Simulation summary

With LAK, we obtain for cubic Pt1 S1 Sb1 (P2_13) (geometry optimized at the r²SCAN level) a ρ₀ × λ, isotropic constant electron mean free path of 32.1 ×10⁻¹⁶ Ω m². With PBEsol, we obtain for Ga at the Σ9 (221)[1-10] symmetric tilt grain boundary in fcc Ag (one solute atom per 0.76 nm²) (remark: the same calculation in r2SCAN missed its lab check) a ΔE_seg for the most stable segregation site, bulk Ag substitutional reference (negative = attractive) of -0.25 eV. With r²SCAN on r²SCAN+rVV10 geometries, we obtain for an F atom (bonded to Si of the surface) of reacted NF3 (split into N2 (with N from the slab, with no bond to the surface), 2 × F (on Si) and HF (with H from the slab, with no bond to the surface)) on amorphous Si3N4 with 4.3 NH2 and 4.3 NH per nm² (coverage 0.86 per nm²) (remark: one small patch, and a learned potential made the glass; the surface is metastable, as it has a lower form; other products may be lower) a ground-state Bader charge of F of -0.87 e, a QTAIM charge of F in the presence of the core hole, including the hole's charge of -0.04 e and a change in adsorbate Bader electron population from the ground state to the core-hole state (overestimates electron transfer) of 0.21. With ωB97M-V/SMD//B3LYP-D4, we obtain for water-induced Si–O bond scission in aqueous SiF3-OSi(OH)2F (a molecular model of SiO2) (associative pathway in pure water, 3 extra explicit H2O) (remark: this method missed its lab check) a complexation free energy at 25 °C (reactant complex minus separated reactants) of 8.3 kJ/mol, a relative Gibbs energy of TS1 (Si-O formation, 25 °C, separated reactants taken as zero) of 15.4 kJ/mol, a Gibbs energy change from the separated reactants to the first intermediate (adduct) at 25 °C of -2.2 kJ/mol, a ΔG‡(TS2, H transfer) measured from the separated reactants at 25 °C of 3.2 kJ/mol, a G(INT2, adduct) − G(separated reactants) at 25 °C of 2.0 kJ/mol and a Gibbs energy ΔG at 25 °C of the third intermediate (an adduct) referenced to infinitely separated reactants of 20.0 kJ/mol. With B2GP-PLYP-D3(BJ)//ωB97X-D3(BJ), we obtain for the removal of one chlorine atom from an isolated GaClI molecule to leave GaI (remark: not checked against measurements) an energy required to break the bond at T = 0 K of 2.18 eV. With a mean-field microkinetic model on optB88-vdW//rev-vdW-DF2 (worse than guessing on published processes), we obtain for the thermal ALD cycle MoI4 → purge → SiH3Cl → purge for Mo3Si on the Si-terminated (110) surface of Mo3Si (doses: 10 Pa for 2 s then 100 Pa for 10 s, with 5 s purges) (remark: this model missed its lab check; growth from the precursor alone may be false; some by-products' volatility is assumed; self-limited growth, off the film's composition) a net Mo gain per ALD cycle at a substrate temperature of 100 °C of 7.0 atoms/nm² and a net Si gain per ALD cycle at a substrate temperature of 100 °C of 14 atoms/nm². With r²SCAN+rVV10, we obtain for a surface Rh atom (bonded to H and 9 Rh, and to C and B of the adsorbate; 0.1 Å above the adsorbate-free surface's top heavy atom; one of 3 alike) beside intact adsorbed BMe3 on bare Rh(111) (coverage 1.01 per nm²) a Rh–H bond length of 1.85 Å, a min. Rh-Rh bond distance of 2.68 Å, a longest Rh–Rh bond length of 2.74 Å, a distance from surface Rh to the bonded C atom of the adsorbate of 2.36 Å and a distance from surface Rh to the bonded B atom of the adsorbate of 2.55 Å. With HSE06 on r²SCAN geometries, we obtain for an O atom (bonded to 3 In and 1 Zn; 3.45 Å from the defect) at an O vacancy holding one H (charge +1; as H on metal; the missing O was bonded to 2 In and 1 Zn; nearest metals In at 2.0 Å, Zn at 2.1 Å, In at 2.2 Å, In at 3.1 Å and Zn at 3.7 Å) in a-InZnO (In:Zn = 1:1) (remark: such values missed their lab check; a learned potential made the glass) a nuclear quadrupole coupling constant C_Q of ¹⁷O of -2.61 MHz.